With B3LYP-D4/C-PCM with no outer waters, we obtain for [MoO3(C6H4NO2)(H2O)]- in aqueous media (distorted octahedral, singlet, ligand bound by 1 carboxyl O and 1 ring N; ligand, in any protonation state: picolinate) a Mo–O(carboxyl) bond length of 2.164 Å, a Mo–N(ring) bond length of 2.340 Å, a shortest bond length from Mo to oxo of 1.735 Å, a longest bond length from Mo to oxo of 1.745 Å and a length of the Mo–O(aqua) bond of 2.455 Å.